r²SCAN run on Mo Σ7 (321)[-111] symmetric tilt GB (bcc) containing Hf, solute on the Mo site 2.3 Å away from the interface plane, boundary area of 0.93 nm² per solute atom (remark: this method missed its lab check) finished: energy change on moving the solute from a substitutional site in bulk Mo to the segregation site = -0.29 eV